crystal & symmetry & functional & result & measured \\
\hline
FeB & Cmcm & DFT (r2SCAN) & theoretical density 6.87 g/cm^3; energy above the lowest-energy combination of other phases -51 meV atom⁻¹; E$_{coh}$ per atom 5.69 eV/atom; density of states at the Fermi level 0.46 per eV per atom & FeB (orthorhombic, Pnma): density = 6.7 g/cm³ \\
Na$_2$Sn$_3$O$_7$ & Pnma & DFT (r2SCAN) & theoretical density 5.59 g/cm^3; energy above the lowest-energy combination of other phases 43 meV atom⁻¹; E$_{coh}$ per atom 4.51 eV/atom & - \\
CaGa$_2$O$_4$ & Fd-3m & r²SCAN+U & theoretical density 4.93 g/cm^3 & - \\
BaRhSn4 & Pmma & DFT (r2SCAN) & theoretical density 7.05 g/cm^3; energy above the lowest-energy combination of other phases 127 meV atom⁻¹; E$_{coh}$ per atom 3.81 eV/atom; density of states at the Fermi level 0.46 per eV per atom & - \\
YTa2N4 & Cmcm & DFT (r2SCAN) & theoretical density 10.30 g/cm^3; energy above the lowest-energy combination of other phases -86 meV atom⁻¹; E$_{coh}$ per atom 7.17 eV/atom; density of states at the Fermi level 0.16 per eV per atom & - \\
wurtz-stannite Li$_2$CdGeO$_4$ & - & DFT (r2SCAN) & theoretical density 4.70 g/cm^3; energy above the lowest-energy combination of other phases -23 meV atom⁻¹; E$_{coh}$ per atom 4.37 eV/atom & - \\
olivine Cd$_2$GeO$_4$ & - & r²SCAN+rVV10 & theoretical density 6.31 g/cm^3; energy above the lowest-energy combination of other phases -19 meV atom⁻¹; E$_{coh}$ per atom 4.20 eV/atom & density = 6.4 g/cm³ (olivine, direct density measurement) \\
Cs$_3$B$_3$Se$_{10}$ & P-1 & r²SCAN+rVV10 & theoretical density 4.45 g/cm^3; energy above the lowest-energy combination of other phases -5 meV atom⁻¹; E$_{coh}$ per atom 3.68 eV/atom & - \\
Mn$_3$CoSi$_4$ & R3 & DFT (r2SCAN) & theoretical density 6.07 g/cm^3; energy above the lowest-energy combination of other phases 47 meV atom⁻¹; E$_{coh}$ per atom 4.46 eV/atom; density of states at the Fermi level 0.37 per eV per atom & - \\
ZnGeBiAs & R3m & r²SCAN+rVV10 & theoretical density 6.49 g/cm^3; energy above the lowest-energy combination of other phases 266 meV atom⁻¹; E$_{coh}$ per atom 2.69 eV/atom; density of states at the Fermi level 0.34 per eV per atom & - \\
La$_3$BiO & Pm-3m & r²SCAN+rVV10 & theoretical density 8.27 g/cm^3; energy above the lowest-energy combination of other phases 101 meV atom⁻¹; E$_{coh}$ per atom 5.31 eV/atom; density of states at the Fermi level 1.01 per eV per atom & - \\
Zn3Mn3(AsO4)4 & P21/c & r²SCAN+U & theoretical density 4.56 g/cm^3; energy above the lowest-energy combination of other phases 37 meV atom⁻¹ & - \\
Tb$_4$Zn$_3$Al & Pmmm & DFT (r2SCAN) & theoretical density 7.80 g/cm^3; energy above the lowest-energy combination of other phases 7 meV atom⁻¹; density of states at the Fermi level 0.86 per eV per atom & - \\
Ba$_2$GaGe & Amm2 & DFT (r2SCAN) & theoretical density 5.05 g/cm^3; energy above the lowest-energy combination of other phases 33 meV atom⁻¹; E$_{coh}$ per atom 3.31 eV/atom; density of states at the Fermi level 0.40 per eV per atom & - \\
Y$_4$AsTe$_3$ & Cmmm & DFT (r2SCAN) & theoretical density 5.97 g/cm^3; energy above the lowest-energy combination of other phases 18 meV atom⁻¹; E$_{coh}$ per atom 4.92 eV/atom; density of states at the Fermi level 0.42 per eV per atom & - \\
Cd$_2$GeSiAs$_4$ & I-4 & DFT (r2SCAN) & theoretical density 5.28 g/cm^3; energy above the lowest-energy combination of other phases 0 meV atom⁻¹; E$_{coh}$ per atom 2.95 eV/atom & - \\